Within r²SCAN, CaYPd4Ge2 [P-6m2] is found to have a real part of the relative permittivity at 633 nm of -3.2 and an imaginary part of the relative permittivity at 633 nm of 6.4.
CaAuGa [P-6m2] was studied in r²SCAN, where its real part of the relative permittivity at 633 nm equals -13 and its imaginary part of the relative permittivity at 633 nm equals 17.
Na2BaCd2Sn2 [#166] was studied in r²SCAN, where its real part of the relative permittivity at 633 nm equals 7.7 and its imaginary part of the relative permittivity at 633 nm equals 16.
Within r²SCAN, TmAgSn [#189] is found to have a real part of the relative permittivity at 633 nm of 10 and an imaginary part of the relative permittivity at 633 nm of 19.
Within r²SCAN, MgRuPtGa [#47] is found to have a real part of the relative permittivity at 633 nm of 4.1 and an imaginary part of the relative permittivity at 633 nm of 20.
Ru4GaAl3 [Pmmm] was studied in r²SCAN, where its real part of the relative permittivity at 633 nm equals -3.6 and its imaginary part of the relative permittivity at 633 nm equals 3.0.
BaSr2CaNi [#123] was studied in r²SCAN, where its real part of the relative permittivity at 633 nm equals -3.3 and its imaginary part of the relative permittivity at 633 nm equals 9.2.
ZnSiAs2 [#160] was studied in r²SCAN, where its real part of the relative permittivity at 633 nm equals 11 and its imaginary part of the relative permittivity at 633 nm equals 4.1.
ZrNiPtZn [#119] was studied in r²SCAN, where its real part of the relative permittivity at 633 nm equals 3.8 and its imaginary part of the relative permittivity at 633 nm equals 25.
La4ZrN4 [#166] was studied in r²SCAN+rVV10, where its real part of the relative permittivity at 633 nm equals -0.85 and its imaginary part of the relative permittivity at 633 nm equals 3.4.
Within r²SCAN, YScMgRu [#99] is found to have a real part of the relative permittivity at 633 nm of 1.0 and an imaginary part of the relative permittivity at 633 nm of 21.
TiNi9In2 [#123] was studied in r²SCAN, where its real part of the relative permittivity at 633 nm equals -13 and its imaginary part of the relative permittivity at 633 nm equals 24.
ordered Ta1.5Nb0.5Os [#65] was studied in r²SCAN, where its real part of the relative permittivity at 633 nm equals 8.1 and its imaginary part of the relative permittivity at 633 nm equals 35.
Ni2AuSe3 [#164] was studied in r²SCAN, where its real part of the relative permittivity at 633 nm equals -2.9 and its imaginary part of the relative permittivity at 633 nm equals 25.
LaScNi4 [F-43m] was studied in r²SCAN, where its real part of the relative permittivity at 633 nm equals -5.5 and its imaginary part of the relative permittivity at 633 nm equals 32.
Within r²SCAN, LaMnCo2 [#166] is found to have a real part of the relative permittivity at 633 nm of -3.1 and an imaginary part of the relative permittivity at 633 nm of 18.
Zn2InGa [Cmcm] was studied in r²SCAN, where its real part of the relative permittivity at 633 nm equals -42 and its imaginary part of the relative permittivity at 633 nm equals 29.
Sc4MgRhCu2 [#166] was studied in r²SCAN, where its real part of the relative permittivity at 633 nm equals -2.1 and its imaginary part of the relative permittivity at 633 nm equals 14.
Within r²SCAN, Ni2Pd [Fd-3m] is found to have a real part of the relative permittivity at 633 nm of -5.4 and an imaginary part of the relative permittivity at 633 nm of 22.
Within r²SCAN, CaAg2SnSe4 [Imma] is found to have a real part of the relative permittivity at 633 nm of 10 and an imaginary part of the relative permittivity at 633 nm of 5.5.
Zr6CoBi2 [#189] was studied in r²SCAN, where its real part of the relative permittivity at 633 nm equals 3.0 and its imaginary part of the relative permittivity at 633 nm equals 21.
Na3Ba(O2)4 [#139] was studied in r²SCAN, where its real part of the relative permittivity at 633 nm equals 0.90 and its imaginary part of the relative permittivity at 633 nm equals 0.03.
Within r²SCAN, Ti3Al [I4/mmm] is found to have a real part of the relative permittivity at 633 nm of -0.18 and an imaginary part of the relative permittivity at 633 nm of 27.
Within r²SCAN, CaPt2GaSn [#129] is found to have a real part of the relative permittivity at 633 nm of -11 and an imaginary part of the relative permittivity at 633 nm of 9.7.
Sc2W2C3 [#12] was studied in r²SCAN, where its real part of the relative permittivity at 633 nm equals 1.3 and its imaginary part of the relative permittivity at 633 nm equals 15.
Within r²SCAN, SrCdGe [#62] is found to have a real part of the relative permittivity at 633 nm of 13 and an imaginary part of the relative permittivity at 633 nm of 23.
Within r²SCAN, ScMg6Ag [#123] is found to have a real part of the relative permittivity at 633 nm of -17 and an imaginary part of the relative permittivity at 633 nm of 21.
Within r²SCAN, Nb4AuAl [#65] is found to have a real part of the relative permittivity at 633 nm of -5.3 and an imaginary part of the relative permittivity at 633 nm of 22.
YbZnSn [#186] was studied in r²SCAN, where its real part of the relative permittivity at 633 nm equals 23 and its imaginary part of the relative permittivity at 633 nm equals 16.
Within r²SCAN, La2Cu3AlGe4 [#115] is found to have a real part of the relative permittivity at 633 nm of 4.4 and an imaginary part of the relative permittivity at 633 nm of 23.
Within r²SCAN, Zn2Ga2Al3 [P-1] is found to have a real part of the relative permittivity at 633 nm of -39 and an imaginary part of the relative permittivity at 633 nm of 31.
Cr4RhPd [#216] was studied in r²SCAN, where its real part of the relative permittivity at 633 nm equals 3.3 and its imaginary part of the relative permittivity at 633 nm equals 29.